Simulation summary

At the r²SCAN level, the 10 non-hydroxyl O atoms (those within 4 Å of the defect) at interstitial H (charge -1; as a hydroxyl; nearest metals In at 2.5 Å, In at 2.7 Å, Zn at 2.8 Å, In at 2.8 Å and In at 3.1 Å) in reduced-density amorphous InGaZnO₄ (ρ = 5.24 g cm⁻³) (remark: not checked against measurements; a learned potential made the glass; metals trap two of the electrons, and in HSE06 such forms are almost never as stable as charge +1; includes a lasting rearrangement of the glass; without the cell's charged background, about 0.2 eV higher per unit of positive charge) shows a mean initial-state O 1s binding-energy shift (relative to the same atoms without the defect) of -0.20 eV.